rhombohedral BiAlO3 / PBE / theoretical widest gap near the Fermi level 2.891 eV / theoretical gap between filled and empty levels 2.891 eV
NbWTe2S2, sheet / MACE-MPA-0 (machine-learned potential) / energy of mixing from NbWS4 and NbWTe4 as such sheets 8.816 meV/atom